DFT results

Within SOGGA, a tetragonal neptunium nickel germanide NpNi2Ge2(100) slab [I4/mmm, tetragonal] (thickness t = 6.0 Å) (remark: not the ground state) is found to have a theoretical band gap E_g of 0.0 eV. an orthorhombic cadmium zinc telluride CdZn2Te3(010) slab [Imm2, orthorhombic] (thickness t = 19.7 Å) was studied in r2SCAN meta-GGA, where its IP equals 5.4 eV.